Compound	Symmetry	Theory	Result
PuPbLiBr6	P-31c, no. 163	r²SCAN+U	average Bader charge of Li 0.92 e; average Bader charge of Pb 1.26 e; average Bader charge of Pu 1.96 e; average Bader charge of Br -0.69 e
CaGeSe2	Pm	r²SCAN+rVV10	average Bader charge of Ca 1.50 e; average Bader charge of Ge 0.68 e; average Bader charge of Se -1.09 e
Nb2RuPd6	C2/m	r²SCAN	average Bader charge of Nb 1.43 e; average Bader charge of Ru -0.38 e; average Bader charge of Pd -0.41 e
BaLi2SiS4	I-42m, no. 121	r²SCAN	average Bader charge of Li 0.90 e; average Bader charge of Ba 1.51 e; average Bader charge of Si 2.71 e; average Bader charge of S -1.50 e
PaTlTeO6	P-31c, no. 163	r²SCAN	average Bader charge of Tl 0.86 e; average Bader charge of Pa 3.00 e; average Bader charge of Te 3.41 e; average Bader charge of O -1.21 e
ReCe3N6	Cmc21, no. 36	r²SCAN	average Bader charge of Ce 2.08 e; average Bader charge of Re 2.22 e; average Bader charge of N -1.41 e
Hf5Fe4Co	P4/mmm	r²SCAN	average Bader charge of Hf 1.29 e; average Bader charge of Fe -1.30 e; average Bader charge of Co -1.26 e
Co4MgO8	C2/m, no. 12	r²SCAN+U	average Bader charge of Mg 1.78 e; average Bader charge of Co 1.59 e; average Bader charge of O -1.02 e
PtHgCl5	C2/c, no. 15	r²SCAN+rVV10	average Bader charge of Hg 0.92 e; average Bader charge of Pt 0.89 e; average Bader charge of Cl -0.36 e
PdRh2	P-3m1, no. 164	r²SCAN	average Bader charge of Rh 0.03 e; average Bader charge of Pd -0.06 e
HfAg2F6	C2/c, no. 15	r²SCAN	average Bader charge of Ag 0.82 e; average Bader charge of Hf 2.91 e; average Bader charge of F -0.76 e
LiKB2Br8	R-3, no. 148	r²SCAN+rVV10	average Bader charge of K 0.88 e; average Bader charge of Li 0.92 e; average Bader charge of B 1.52 e; average Bader charge of Br -0.60 e
La2PtGe	P21/m	r²SCAN	average Bader charge of La 1.49 e; average Bader charge of Pt -1.63 e; average Bader charge of Ge -1.35 e
CeSe2Cl2	C2/m	r²SCAN+rVV10	average Bader charge of Ce 1.99 e; average Bader charge of Se -0.35 e; average Bader charge of Cl -0.64 e
AuNiCa4	C2/c, no. 15	r²SCAN	average Bader charge of Ca 1.18 e; average Bader charge of Ni -2.13 e; average Bader charge of Au -2.60 e
HoPtGa	Pnma	r²SCAN	average Bader charge of Ho 1.66 e; average Bader charge of Pt -1.77 e; average Bader charge of Ga 0.11 e
NbHf2Mg3N6	C2/m, no. 12	r²SCAN	average Bader charge of Mg 1.73 e; average Bader charge of Hf 2.33 e; average Bader charge of Nb 2.19 e; average Bader charge of N -2.00 e
AgBa3F7	Cmcm, no. 63	r²SCAN	average Bader charge of Ag 0.72 e; average Bader charge of Ba 1.71 e; average Bader charge of F -0.84 e
NaCoNp2S4	Cmcm	r²SCAN	average Bader charge of Na 0.90 e; average Bader charge of Co 0.57 e; average Bader charge of Np 1.81 e; average Bader charge of S -1.27 e
PdLaSb3	Pbcm, no. 57	r²SCAN+rVV10	average Bader charge of La 1.51 e; average Bader charge of Pd -0.55 e; average Bader charge of Sb -0.32 e
Ba3TaO6	C2/m	r²SCAN	average Bader charge of Ba 1.58 e; average Bader charge of Ta 3.00 e; average Bader charge of O -1.29 e
CuFe3Zr8	C222, no. 21	r²SCAN	average Bader charge of Zr 0.74 e; average Bader charge of Fe -1.48 e; average Bader charge of Cu -1.47 e
Ce2LaLiN4	Cmcm, no. 63	r²SCAN	average Bader charge of Li 0.84 e; average Bader charge of La 1.88 e; average Bader charge of Ce 1.98 e; average Bader charge of N -1.67 e
Rb2TeO3	C2/m, no. 12	r²SCAN	average Bader charge of Rb 0.87 e; average Bader charge of Te 2.11 e; average Bader charge of O -1.28 e
CoNiRbCl6	P312, no. 149	r²SCAN+U+rVV10	average Bader charge of Rb 0.89 e; average Bader charge of Ni 1.18 e; average Bader charge of Co 1.25 e; average Bader charge of Cl -0.55 e
Ca2Rb2CsF7	I4/mmm, no. 139	r²SCAN	average Bader charge of Cs 0.90 e; average Bader charge of Rb 0.90 e; average Bader charge of Ca 1.66 e; average Bader charge of F -0.86 e
ThNiRbS3	Cmcm, no. 63	r²SCAN+rVV10	average Bader charge of Rb 0.82 e; average Bader charge of Ni 0.47 e; average Bader charge of Th 2.29 e; average Bader charge of S -1.20 e
SrZnS2O8	R-3, no. 148	r²SCAN	average Bader charge of Sr 1.73 e; average Bader charge of Zn 1.50 e; average Bader charge of S 4.07 e; average Bader charge of O -1.42 e
MnP4O12	P21, no. 4	r²SCAN+U	average Bader charge of Mn 2.15 e; average Bader charge of P 3.87 e; average Bader charge of O -1.47 e
Na4Cd2Si3O10	C2/c	r²SCAN	average Bader charge of Na 0.88 e; average Bader charge of Cd 1.33 e; average Bader charge of Si 3.31 e; average Bader charge of O -1.61 e
HfCe2Sr3As6	C2/m, no. 12	r²SCAN+rVV10	average Bader charge of Sr 1.41 e; average Bader charge of Ce 1.66 e; average Bader charge of Hf 1.89 e; average Bader charge of As -1.57 e
IrNi2V	I-4m2, no. 119	r²SCAN	average Bader charge of V 1.27 e; average Bader charge of Ni -0.13 e; average Bader charge of Ir -1.02 e